At the MACE-MPA-0 (machine-learned potential) level, Hg3Mg3S5Te in No. 156 shows a K_0 of 47 GPa.

According to DFT (LDA), Hg7Sn in Fm-3m has a K_0 of 54 GPa.

According to DFT-PBEsol, Mg4Ag3PtSb4 in No. 215 has a K_0 of 74 GPa.

At the DFT-PBEsol level, Au2HgGeS2Te2 in No. 5 shows a K_0 of 25 GPa.

According to DFT-PBEsol, LaIr2GeSi in No. 107 has a K_0 of 156 GPa.

According to DFT-PBEsol, Pt2ZnGa2 in No. 164 has a K_0 of 157 GPa.

According to DFT-r2SCAN, WPd2 in No. 71 has a K_0 of 262 GPa.

At the DFT-PBEsol level, Nb2Ni2GeSi in No. 99 shows a K_0 of 211 GPa.

At the DFT-PBEsol level, Cs2RbKClF3 in No. 6 shows a K_0 of 12 GPa.

At the DFT-PBEsol level, Fr2AgBiCl6 in No. 225 shows a K_0 of 30 GPa.

At the DFT-PBEsol level, YZnAsO in No. 166 shows a K_0 of 99 GPa.

According to DFT-PBEsol, IrGe2 in No. 225 has a K_0 of 157 GPa.

At the PET-OMat-S (machine-learned potential) level, HfTi2InB in No. 123 shows a K_0 of 122 GPa.

At the DFT-PBEsol level, HgZn2SSe2 in Cm shows a K_0 of 64 GPa.

In experiments on InAs (F-43m), the bulk modulus is 61 GPa. According to PET-OMAD-S (machine-learned potential), InAs in P42/mnm has a K_0 of 49 GPa.

According to MACE-MPA-0 (machine-learned potential), MoW2Rh5 in No. 38 has a K_0 of 306 GPa.

At the DFT-PBEsol level, K2AlH5 in P4/mmm shows a K_0 of 22 GPa.

According to DFT-PBEsol, YSc2InN4 in I4/mmm has a K_0 of 189 GPa.

According to GFN1-xTB (tight binding), Cu2ZnI4 in I-42m has a K_0 of 20 GPa.

According to DFT-PBEsol, LiIrTe2 in No. 164 has a K_0 of 55 GPa.

According to DFT-PBEsol, ZrTiNi2Cu2In2 in No. 115 has a K_0 of 149 GPa.

According to DFT-PBEsol, MoFe2GaN in No. 123 has a K_0 of 225 GPa.

According to DFT-PBEsol, Cs3KAg2As2 in No. 6 has a K_0 of 19 GPa.

At the PET-OMAD-S (machine-learned potential) level, Na4Zn in No. 139 shows a K_0 of 10 GPa.

At the DFT-PBEsol level, NbZnCu4 in No. 216 shows a K_0 of 168 GPa.

According to DFT-HSE06, W2SiP in No. 99 has a K_0 of 263 GPa.

At the DFT-PBEsol level, NaSr2LaTe4 in No. 10 shows a K_0 of 35 GPa.

At the DFT-PBEsol level, MgRh2PdB in No. 123 shows a K_0 of 184 GPa.

At the DFT (LDA) level, V3Se2 in No. 139 shows a K_0 of 73 GPa.

At the PET-OMat-S (machine-learned potential) level, In2GaAsSb2 in No. 8 shows a K_0 of 50 GPa.

At the DFT-PBEsol level, Zr2InAl in No. 119 shows a K_0 of 104 GPa.

According to DFT-PBEsol, LiSr2AgSb2 in No. 187 has a K_0 of 43 GPa.